First-principles data

Formula; Space group; Method; Remark; Result
Ag1 Al1 Se4 Sn1; No. 82; MACE-MPA-0 (machine-learned potential); -; volume 28.1 Å³ per atom
Ba1 Pd1 Zn2; No. 166; HISS+SOC; -; "density of states N(E) averaged over approximately EF ± 0.2 eV 0.506 states/eV per atom; average band velocity magnitude at EF 5.945 10⁵ m/s"
Cr5 W1; No. 65; LDA; doubtful: the run may have ended in a false, metastable or unconverged electronic or spin state; "density of states N(E) averaged over approximately EF ± 0.4 eV 0.924 states/eV per atom; maximum atom-resolved spin moment 0.001 Bohr magnetons"
La2 O6 Pb1 Sr1; No. 148; LDA; -; hole eff. mass (directional harmonic avg.) 1.134 m0